optPBE-vdW gives AlCaMgPt<sub>2</sub> [#119] a formation energy from the elements of -0.97 eV per atom.